Calculated properties

## ScMgZr [P4/nmm]
r²SCAN results
unscreened intraband plasma energy: 3.32 eV
minimum principal-axis bare plasma energy ħω_p,min: 1.89 eV
lowest plasmon energy: 13.83 eV
localised surface plasmon Q factor (−ε1/ε2) for 633 nm light: 0.44
solar absorptance at zero transmittance: 35 %
VLT (10 nm film): 25 %

## AgSnSb2Te4 [P2/m]
r2SCAN+rVV10 results
unscreened intraband plasma energy: 5.36 eV
minimum principal-axis bare plasma energy ħω_p,min: 5.06 eV
lowest plasmon energy: 15.49 eV
localised surface plasmon Q factor (−ε1/ε2) for 633 nm light: 0.48
solar absorptance at zero transmittance: 27 %
VLT (10 nm film): 11 %

## Mg2Ga2Sn [P4/mbm]
r²SCAN results
unscreened intraband plasma energy: 8.03 eV
minimum principal-axis bare plasma energy ħω_p,min: 7.48 eV
lowest plasmon energy: 13.24 eV
localised surface plasmon Q factor (−ε1/ε2) for 633 nm light: 2.4
solar absorptance at zero transmittance: 13 %
VLT (10 nm film): 18 %

## YAu2GaAl [P4/nmm]
r²SCAN results
unscreened intraband plasma energy: 5.51 eV
minimum principal-axis bare plasma energy ħω_p,min: 4.29 eV
lowest plasmon energy: 11.92 eV
localised surface plasmon Q factor (−ε1/ε2) for 633 nm light: 0.42
solar absorptance at zero transmittance: 36 %
VLT (10 nm film): 32 %